Relaxed structures from a DFT study of the aqueous cleavage of the Si-C bond of Si(OH)3-CH3 (a cluster model of a low-k organosilicate) by acid hydrolysis with H3O⁺; 4 further explicit waters

They can include metastable forms and fragments. Learned potentials proposed many of the starting structures.

The reactants' complex (1 C, 17 H, 8 O and 1 Si atoms, charge +1, singlet), relaxed in B3LYP-D4 in a continuum of water:
27
pbc="F F F"
O -1.79 -0.789 -0.014
Si -1.336 -0.025 -1.414
O 0.108 -0.768 -1.815
O -1.124 1.544 -1.038
C -2.55 -0.182 -2.786
O 1.454 -1.843 2.067
O 2.81 1.42 0.209
O 2.187 -1.006 -0.221
O -0.602 -0.098 2.363
O 0.376 2.133 1.148
H -1.916 -1.751 -0.03
H 0.447 -0.653 -2.718
H -0.568 1.808 -0.26
H -3.499 0.309 -2.522
H -2.161 0.288 -3.704
H -2.754 -1.243 -3.003
H 0.677 -1.269 2.29
H 1.88 -1.393 0.689
H 1.118 -2.753 2.069
H 1.979 1.777 0.617
H 3.501 1.523 0.882
H 2.489 -0.029 -0.045
H 1.383 -0.952 -0.827
H -1.196 -0.082 3.129
H -1.153 -0.36 1.588
H 0.039 1.42 1.747
H 0.202 2.974 1.597

The products' complex (1 C, 17 H, 8 O and 1 Si atoms, charge +1, singlet), relaxed in B3LYP-D4 in a continuum of water:
27
pbc="F F F"
O 1.569 0.983 -0.532
Si 0.983 1.564 0.857
O 1.517 0.603 2.079
O -0.657 1.561 0.968
C -1.831 1.133 -2.374
O 1.608 -2.143 2.029
O -2.055 -0.801 1.266
O 0.691 -1.287 -1.762
O 1.453 3.117 1.029
O -0.309 -2.428 0.379
H 1.25 0.146 -0.95
H 1.319 0.859 2.994
H -1.163 2.151 0.387
H -0.966 0.954 -3.029
H -1.891 0.336 -1.619
H -2.752 1.143 -2.975
H 2.457 -2.462 1.684
H 1.386 -1.803 -2.204
H 1.686 -1.16 2.067
H -1.628 0.084 1.176
H -2.848 -0.765 0.708
H 2.376 3.362 0.865
H 0.05 -1.061 -2.457
H 0.478 -2.363 1.05
H 0.034 -2.04 -0.486
H -1.048 -1.788 0.722
H -1.71 2.105 -1.872

An intermediate (1 C, 17 H, 8 O and 1 Si atoms, charge +1, singlet), relaxed in B3LYP-D4 in a continuum of water:
27
pbc="F F F"
O -1.335 -0.287 -0.368
Si -0.295 -1.458 -0.36
O -0.786 -2.93 -0.103
O 1.223 -1.297 -0.709
C 0.21 -1.051 2.637
O -3.17 -3.585 0.521
O 0.679 2.018 -3.044
O 1.425 2.4 0.952
O -0.774 2.093 -0.695
O 2.34 0.861 -1.157
H -0.338 2.148 -1.579
H -1.755 -3.166 0.143
H 1.708 -0.356 -0.907
H 0.806 -1.924 2.329
H 0.474 -0.17 2.032
H 0.44 -0.824 3.688
H 1.846 1.277 -1.904
H -3.823 -3.306 -0.143
H -3.461 -3.167 1.348
H 0.342 1.439 -3.747
H -0.864 -1.269 2.55
H 1.382 1.954 1.813
H 1.796 3.278 1.135
H -1.089 0.755 -0.514
H -0.052 2.292 -0.051
H 0.936 2.841 -3.49
H 2.135 1.433 -0.379

An intermediate (1 C, 17 H, 8 O and 1 Si atoms, charge +1, singlet), relaxed in B3LYP-D4 in a continuum of water:
27
pbc="F F F"
O -1.311 -0.258 -0.379
Si -0.354 -1.469 -0.377
O -0.825 -2.958 -0.105
O 1.191 -1.411 -0.718
C 0.311 -1.071 2.699
O -3.255 -3.589 0.505
O 0.607 2.05 -3
O 1.381 2.412 0.907
O -0.686 2.109 -0.703
O 2.37 0.796 -1.186
H -0.257 2.154 -1.613
H -1.789 -3.177 0.131
H 1.669 -0.513 -0.912
H 0.927 -1.921 2.369
H 0.557 -0.174 2.11
H 0.525 -0.865 3.758
H 1.878 1.221 -1.921
H -3.892 -3.348 -0.187
H -3.568 -3.131 1.303
H 0.194 1.507 -3.692
H -0.757 -1.313 2.594
H 1.284 1.999 1.781
H 1.706 3.311 1.078
H -0.968 1.084 -0.56
H 0.053 2.292 -0.043
H 0.828 2.893 -3.428
H 2.179 1.369 -0.411
